4H-silicon carbide, Si-Sc pair (Si_C–Sc_Si), 4H polytype, charge +3, on the Si site with 4 C at 1.88 to 1.89 Å and the C site with 4 Si at 1.89 Å, atom: Sc with 6 Si at 2.30 to 2.82 Å and 4 C at 2.36 to 2.69 Å, part of the defect
functional: PBEsol ΔSCF on r2SCAN geometries
remark: such values missed their lab check, which had only other elements; less sure, as charge may have moved towards the hole
Sc 2p core-level shift with respect to Sc_Si in the -1 charge state: 1.81 eV

α-gallium(III) nitride, Sn-Sc pair (Sn_Ga–Sc_Ga), charge +1, atom: Sc with 4 N at 2.04 to 2.10 Å, part of the defect
functional: PBEsol ΔSCF on r2SCAN geometries
remark: such values missed their lab check, which had only other elements
Sc 2p core-level shift with respect to Sc_Ga in the 0 charge state: 0.44 eV